{"formula": "the aqueous oxidation of the Ge-Ge bond of Ge(OH)3-GeH3 (a cluster model of germanium) by peracetic acid with HF", "case": "3 further explicit waters, etchant at 1 mol/L, its parts already together, multistep oxidation", "xc": "ωB97M-V/C-PCM//B3LYP-D4", "remark": "this method missed its lab check", "Gibbs energy of the reactant complex relative to the separated reactants (25 °C) [kJ/mol]": 13.4, "Gibbs energy of the first transition state relative to the separated reactants (Ge-F forms, 25 °C) [kJ/mol]": 56.5, "Gibbs energy of the first intermediate relative to the separated reactants (adduct, 25 °C) [kJ/mol]": 4.7, "Gibbs energy of the second transition state relative to the separated reactants (3 H transfers, 25 °C) [kJ/mol]": 73.4, "Gibbs energy of the second intermediate relative to the separated reactants (adduct, 25 °C) [kJ/mol]": 66.0, "Gibbs energy of the third transition state relative to the separated reactants (Ge-O forms, 25 °C) [kJ/mol]": 75.2}